compound; symmetry; system; method; theoretical band gap [eV]
AgGaSe2O8; C2/m; using the AgInSe2O8 cell parameters; HSE; 2.96